Computed values

HfO2 (space group Pca21), N on O's site next to Y on Hf's site, charge 0, at a 3-fold site of O, C1 symmetry, local vibrational mode: the only one
functional: PBEsol at r²SCAN's lattice
remark: its lab check passed, but had no case like this; may lie within the host's longitudinal optical band
harmonic wavenumber: 821 cm-1